DFT results

Q: What does DFT-r2SCAN give for In2ZnLaAg (space group I4mm)?
A: The resistivity times mean free path, ρλ (along c) is 17.56 10⁻¹⁶ Ω m².

Q: What does DFT-PBEsol give for SrMgAl2Ge2 (space group P-3m1)?
A: The resistivity times mean free path, ρλ (along c) is 40.23 10⁻¹⁶ Ω m².

Q: What does DFT-r2SCAN give for TiSb2 (space group P4/nmm)?
A: The resistivity times mean free path, ρλ (along c) is 111.4 10⁻¹⁶ Ω m².

Q: What does DFT-PBEsol give for BaGe2Si2 (space group P-3m1)?
A: The resistivity times mean free path, ρλ (along c) is 27.98 10⁻¹⁶ Ω m².

Task: estimate the DFT-r2SCAN result for MgTiPdIn (space group P4mm).
Answer: resistivity times mean free path, ρλ (along c) 10.30 10⁻¹⁶ Ω m²

Q: What does DFT-r2SCAN give for Sn2Ag (space group P6_3/mmc)?
A: The resistivity times mean free path, ρλ (along c) is 9.032 10⁻¹⁶ Ω m².

Task: estimate the DFT-r2SCAN result for Ru3Ti2Zr (space group P4/mmm).
Answer: resistivity times mean free path, ρλ (along c) 17.83 10⁻¹⁶ Ω m²

Q: What does DFT-PBEsol give for Al2Zn2La (space group P4/mmm) (at the lattice parameters of SrZn2Al2)?
A: The resistivity times mean free path, ρλ (along c) is 24.70 10⁻¹⁶ Ω m².

Task: estimate the DFT-PBEsol result for Ga2AgNb (space group P4/mmm).
Answer: resistivity times mean free path, ρλ (along c) 14.84 10⁻¹⁶ Ω m²

Task: estimate the DFT-PBEsol result for TaHf2CN (space group R3m) (at the lattice parameters of Hf2ZrCN).
Answer: resistivity times mean free path, ρλ (along c) 18.66 10⁻¹⁶ Ω m²

Task: estimate the DFT-r2SCAN result for InSc2LaN (space group P4/mmm).
Answer: resistivity times mean free path, ρλ (along c) 23.96 10⁻¹⁶ Ω m²

Q: What does DFT-r2SCAN give for MgBaSi3 (space group I-4m2)?
A: The resistivity times mean free path, ρλ (along c) is 23.51 10⁻¹⁶ Ω m².

Task: estimate the DFT-PBEsol result for SnIn2CuSr (space group I4mm) (at the lattice parameters of SrAgIn2Sn).
Answer: resistivity times mean free path, ρλ (along c) 72.26 10⁻¹⁶ Ω m²

Task: estimate the DFT-PBEsol result for MgSc3Cu2 (space group P4/mmm) (on the lattice of MgSc3Ru2).
Answer: resistivity times mean free path, ρλ (along c) 17.38 10⁻¹⁶ Ω m²

Task: estimate the DFT-r2SCAN result for Sr2AgGa3 (space group P-6m2).
Answer: resistivity times mean free path, ρλ (along c) 13.45 10⁻¹⁶ Ω m²

Task: estimate the DFT-PBEsol result for Ba2C (space group P4/nmm).
Answer: resistivity times mean free path, ρλ (along c) 81.84 10⁻¹⁶ Ω m²

Task: estimate the DFT-PBEsol result for CdAu2Zr3 (space group P4/mmm).
Answer: resistivity times mean free path, ρλ (along c) 13.45 10⁻¹⁶ Ω m²

Task: estimate the DFT-PBEsol result for AlPt2Y (space group R-3m) (remark: doubtful).
Answer: resistivity times mean free path, ρλ (along c) 15.66 10⁻¹⁶ Ω m²

Q: What does DFT-r2SCAN give for TaVSi (space group P4/nmm) (at the lattice parameters of HfTaSi)?
A: The resistivity times mean free path, ρλ (along c) is 21.46 10⁻¹⁶ Ω m².

Task: estimate the DFT-r2SCAN result for CuZrY4 (space group P4/mmm).
Answer: resistivity times mean free path, ρλ (along c) 60.65 10⁻¹⁶ Ω m²

Q: What does DFT-r2SCAN give for SnInZn2Ba (space group I-4m2) (at the lattice parameters of BaAu2InSn)?
A: The resistivity times mean free path, ρλ (along c) is 32.72 10⁻¹⁶ Ω m².

Q: What does DFT-PBEsol give for NiZnTe (space group P4/nmm)?
A: The resistivity times mean free path, ρλ (along c) is 38.88 10⁻¹⁶ Ω m².

Task: estimate the DFT-PBEsol result for TaLaSi (space group P4/nmm) (at the lattice parameters of LaZrSi).
Answer: resistivity times mean free path, ρλ (along c) 34.44 10⁻¹⁶ Ω m²

Q: What does DFT-r2SCAN give for Ca2Sb (space group P4/nmm) (at the lattice parameters of Y2Sb)?
A: The resistivity times mean free path, ρλ (along c) is 36.69 10⁻¹⁶ Ω m².